MgZr2Mo in P4/mmm, +0.75% uniaxial strain along [001] | r2SCAN | average transverse strain -0.182 %
Cr2NiAu in P4/mmm, +2.4% uniaxial strain along [110] | PBEsol | average transverse strain -0.477 %
Ba5Hf4O13 in I4/mmm, +2% uniaxial strain along [001] | r2SCAN | average transverse strain -0.383 %
Mo2V2STe7 in P3m1, +1% uniaxial strain along [0001] | rev-vdW-DF2 | average transverse strain -0.092 %
hexagonal WSi2 in P6222, -0.8% uniaxial strain along [1-100] | r2SCAN | average transverse strain 0.155 %
YPt2Sn in P63/mmc, +3% uniaxial strain along [1-100] | r2SCAN | average transverse strain -1.006 %
Co7Ag in P-6m2, -1.2% uniaxial strain along [11-20] | PBEsol | average transverse strain 0.360 %
TiVCSi in P-3m1, -0.8% uniaxial strain along [0001] | r2SCAN | average transverse strain 0.243 %